First-principles data

PBEsol on r2SCAN+rVV10 geometries predicts that a slab model of the monoclinic HfO$_{2}$ ($\bar{1}$11) surface (P21/c, free-standing, 6 cation layers) (2 H$_{2}$O adsorbed per face, 2 Y for Hf and 1 O vacancy per 44 Å² cell, dopants in the outermost cation layer) (remark: not checked against measurements; includes a lasting rearrangement of the host) has a ΔE$_{sol}$ (host + bixbyite Y$_{2}$O$_{3}$ → doped host + monoclinic HfO$_{2}$) of -0.117 eV per Y.

r2SCAN on r2SCAN+rVV10 geometries gives a substrate-free ultrathin film of anatase-type TiO$_{2}$ (parent space group I41/amd, (101) orientation, 6 cation layers) (2×1 cell, bare, 2 Y_Ti + 1 V_O per 39 Å² cell, dopants in the second cation layer) (remark: not checked against measurements) a solution energy (taking up bixbyite Y2O3 and giving off rutile TiO2) of 0.827 eV per Y and a dopant-induced shift in the vacuum-level step ΔE$_{vac}$ (dopant side minus far side) of -0.46 eV.

one-shot HSE06 on r2SCAN+rVV10 orbitals and geometries gives a vacuum-separated Hf$_{0.5}$Zr$_{0.5}$O$_{2}$ (010) slab containing 6 cation planes and constructed from the non-centrosymmetric orthorhombic structure (space group Pca2_1) (polar axis c, Hf and Zr in alternate planes, 2×1 cell, bare, doped with 2 Y for Hf and 1 O vacancy per 53 Å² cell, dopants in the second cation layer) (remark: not checked against measurements; includes a move of the O vacancy to the surface) a ΔE$_{sol}$ (host + bixbyite Y$_{2}$O$_{3}$ → doped host + monoclinic HfO$_{2}$) of -0.073 eV per Y.

LDA on r2SCAN+rVV10 geometries predicts that a vacuum-separated ZrO$_{2}$ (001) slab containing 6 cation planes and constructed from the non-centrosymmetric orthorhombic structure (space group Pca2_1) (polar axis c, 1×2 cell, with 2 × (OH⁻ added on the positive face and H⁺ added on the negative face), doped with 1 Y for Zr and 1 interstitial H per 53 Å² cell, dopants in the middle layers) (remark: not checked against measurements) has an incorporation energy of Y from bixbyite Y$_{2}$O$_{3}$ and H$_{2}$O, with monoclinic ZrO$_{2}$ as by-product of -0.457 eV per Y.

PBEsol on r2SCAN+rVV10 geometries gives an isolated (0001)-oriented La$_{2}$O$_{3}$ film with 6 cation layers, taken from the hexagonal P-3m1 structure (indexed on a 3.9 × 3.9 × 6.1 Å cell, 2×2 cell, bare, 1 Y for La per 53 Å² cell, dopants in the middle layers) (remark: not checked against measurements) a solution energy (taking up bixbyite Y2O3 and giving off hexagonal La2O3) of 0.363 eV per Y and a size of the change in the vacuum-level discontinuity caused by doping of 0.12 eV.